When Sn2Ge2Se2STe [Pm] is calculated with PET-MAD-S 1.6 (machine-learned potential) (remark: doubtful: it includes the strain energy of another functional's geometry), the enthalpy of mixing ΔH$_{mix}$ from the Pm end members Sn$_{2}$Ge$_{2}$Se$_{3}$Te and Sn$_{2}$Ge$_{2}$S$_{3}$Te is -1.254 meV atom⁻¹.